Computed values

With PBEsol+DMFT, we obtain for substitutional ruthenium (Ru_Al) in aluminium in I4/mmm, tetragonal (6.25% Ru substitution) a max. long-lived d moment (PM state) of 0.114 μB and a maximum short-time (τ = 0) d-shell moment of 1.431 μB.
Calculations on intermetallic Fe3Al4 (100) in I4/mmm, tetragonal (4.5 Å thick film) with PBEsol+DMFT yield a calculated bandgap energy of 0.00 eV.
With HSE06 hybrid DFT, we obtain for CsHSe (100) in P21/m, monoclinic (9.5 Å thick film) a surface energy of 0.13 J/m2.
Calculations on tantalum at the yttrium position (Ta_Y) in Y2Pd4InGe3 (yttrium palladium indium germanide) in C222, orthorhombic (1/6 substitution) with r2SCAN meta-GGA yield a mean distance between the dopant and its 16 nearest neighbours of 3.151 Å and a relative variation of the volume per atom of -1.650 %.
With DFT (PBEsol), we obtain for LaPtGe3 (lanthanum platinum germanide) in P2/m, monoclinic an average DOS within approximately ±0.4 eV of the Fermi level of 0.331 states/eV per atom.
With MACE-MPA-0 (machine-learned potential), we obtain for intermetallic SrRh2Ga2 in P4/nmm, tetragonal an average volume per atom of 19.6 Å3/atom.
Calculations on the (100) surface of B2NP in P-4m2 (7.2 Å film) with PET-OMat-S (machine-learned potential) yield a surface energy of 1.24 J/m2.
With DFT (PBEsol), we obtain for the (100) facet of Au4ZnGe (gold zinc germanide) in Fddd, orthorhombic (9.4 Å thick film) (remark: doubtful) an average DOS within approximately ±0.2 eV of the Fermi level of 0.287 states/eV per atom.
With r2SCAN meta-GGA, we obtain for Ru substituting for Sn in α-Sn in Fd-3m (1 in 32) an average DOS within approximately ±0.4 eV of the Fermi level of 0.157 states/eV per atom.
With PET-MAD-S 1.6 (machine-learned potential), we obtain for a neutral sulfur vacancy (V_S) in Zn4S2SeTe in P-4m2, tetragonal (32-atom supercell, referenced to the pure elements) a formation energy of 3.97 eV.
With r²SCAN+SOC, we obtain for HfZrTa2Si2 (hafnium zirconium tantalum silicide) in I4mm, tetragonal a calculated bandgap energy of 0.00 eV.
Calculations on the (001) surface of Ir5Rh4 in Immm (17.1 Å film) with HISS yield a calculated bandgap energy of 0.00 eV.
Calculations on the (110) surface of SrCaAuAl in Amm2 (9.4 Å film) with HSE06 hybrid DFT yield a calculated bandgap energy of 0.00 eV.
Calculations on phosphorus at the carbon position (P_C) (next to 6 Ti) in Ti3NbC2N2 in R3m, rhombohedral (1/8 substitution) with SevenNet-l3i5 (machine-learned potential) yield an energy of substitution of 0.45 eV.
Calculations on SrMgSi in Pnma with r2SCAN meta-GGA yield a calculated bandgap energy of 0.23 eV.
Calculations on the (100) facet of HgTlCl (mercury thallium chloride) in P4/nmm, tetragonal (4.4 Å thick film) with HSE06 hybrid DFT yield a VBM depth below vacuum of 6.06 eV.
With rVV10, we obtain for arsenic at the sulfur position (As_S) in SiSSe in P-1, triclinic (1/12 substitution) a net magnetic moment of the simulation cell (spin only) of 1 μB and a largest on-site spin moment of 0.356 μB.
With WC, we obtain for intermetallic Nb4VMn5 in P4/mmm, tetragonal a calculated bandgap energy of 0.00 eV.
Calculations on bismuth at the selenium position (Bi_Se) in Na3NbS2Se2 in Fmm2, orthorhombic (1/8 substitution) with mBEEF (remark: doubtful: it includes the strain energy of another functional's geometry) yield an energy of substitution of 3.25 eV.
Calculations on N substituting for O (site 1 of 4) in La3ScO6 in Cmc21 (1 in 24) with MACE-MPA-0 (machine-learned potential) yield an energy of substitution of 4.97 eV.
With r2SCAN meta-GGA, we obtain for Si substituting for As (next to 6 Nb) in TaNbCAs in P-6m2 (1 in 8) an energy of substitution of 0.57 eV.
With HSE06 hybrid DFT, we obtain for the (101) facet of Ti5AlSb2 (titanium aluminum antimonide) in I4/mcm, tetragonal (6.9 Å thick film) a work function φ of 3.77 eV.
With r²SCAN+D3(BJ), we obtain for intermetallic NbPt2Pd6 (001) in C2/m, monoclinic (17.7 Å thick film) a surface energy of 2.14 J/m2.
Calculations on intermetallic SrAgCu2 (11-20) in R3m, rhombohedral (6.4 Å thick film) with r2SCAN meta-GGA yield a ⟨dNN⟩ of 2.653 Å, a distance between the top and bottom atomic planes of the slab of 4.479 Å and a shortest nearest-neighbor distance of 2.431 Å.
Calculations on In3NAsSb in Cm with DFT (PBEsol) yield a minimum optical phonon frequency ω_min at the Γ point (imaginary modes negative) of 39.93 1/cm.
With r2SCAN meta-GGA, we obtain for gold at the nickel position (Au_Ni) in nickel monoaluminide in I41/amd, tetragonal (1/18 substitution) an average DOS within approximately ±0.4 eV of the Fermi level of 0.246 states/eV per atom.
Calculations on Sr2NiH5 (strontium nickel hydride) in I4mm, tetragonal with MACE-MPA-0 (machine-learned potential) yield a bulk elastic modulus of 45 GPa.
With MACE-MPA-0 (machine-learned potential), we obtain for intermetallic CaMg3Zn in P21/m, monoclinic an average volume per atom of 24.6 Å3/atom.
Calculations on the (001) surface of Ca3VN3 in Cmcm (7.5 Å film) with HSE06 hybrid DFT yield a VBM depth below vacuum of 3.22 eV.
Calculations on aluminum at the zinc position (Al_Zn) (site 1 of 3) in intermetallic MgLa2Pt3Zn4 in C222, orthorhombic (1/12 substitution) with r²SCAN+SOC (remark: doubtful: it includes the strain energy of another functional's geometry) yield an energy of substitution of -0.60 eV.
With DFT (PBEsol), we obtain for bismuth at the tin position (Bi_Sn) (next to 3 Cu and 3 Ni) in intermetallic Ni2AuCuSn4 in P-3m1, trigonal (1/16 substitution) an energy of substitution of 0.46 eV.
With mBEEF, we obtain for DyNiSi2 (dysprosium nickel silicide) in Cmcm, orthorhombic (remark: not the ground state) a calculated bandgap energy of 0.00 eV.